DFT results

According to TASK, O_i point defect near the interface of a-Al$_2$O$_3$ on a-InGaZn$_4$O$_7$ (0.1 Å into the amorphous Al2O3 from interface 1, bonded to 2 O at charge +2, bonded to 2 Al + 3 Zn at charge -2) (remark: one site in one model; one charge is only metastable; the glass itself may hold the carrier; its depth differs with its charge; the same calculation in HSE06 missed its lab check) has a (+2/+1) charge transition level above the a-InGaZn$_4$O$_7$ VBM of -0.53 eV.